Simulation summary

[r²SCAN] Pt2RhGe (#69): ρ_ph(300 K) along the best-conducting direction (r2SCAN) = 50.67 μΩ cm
[r2SCANh] Pb3Mg3(TeO6)(PO4)2 (P321): total magnetic moment per atom = 0.0 μB/atom
[Boltzmann equation in the hybrid HSE06] CoGa2S4 (#82) (remark: without scattering by spins): ratio of κ_L along the most conductive direction to that along the least conductive at 300 K (Boltzmann transport, HSE06) = 1.35, phonon thermal conductivity κ_ph in the direction where it is lowest, from the Boltzmann equation with HSE06 at 300 K = 15.67 W m⁻¹ K⁻¹, HSE06 lattice thermal conductivity κ_lat at 300 K, averaged over x, y and z = 17.5 W m⁻¹ K⁻¹
[r²SCAN] MgIn2Te4 (#82), (001) slab: specific surface energy = 0.5 J m-2